a-In-Ga-O (cation ratio In:Ga = 3:1), 18 Ga atoms, defect-free quenched configuration #8 by r²SCAN (remark: not checked against measurements; a learned potential made the glass) → mean initial-state Ga 1s binding-energy shift (of the 8 bonded to 4 O, relative to the mean of all) -0.01 eV, mean initial-state Ga 1s binding-energy shift (of the 9 bonded to 5 O, relative to the mean of all) 0.03 eV